Q: What does r2SCAN give for BaAlGaB2O7 (space group R3) (+2.4% uniaxial strain along [11-20], other dimensions held)?
A: The energy difference ΔE with respect to the unstrained lattice is 4.809 meV/atom and the tension-positive uniaxial stress is 4.186 GPa.

Task: estimate the mBEEF result for zinc-blende ZnSe (+2.25% uniaxial strain along [110], other dimensions held).
Answer: energy difference ΔE with respect to the unstrained lattice 6.706 meV/atom and tension-positive uniaxial stress 2.804 GPa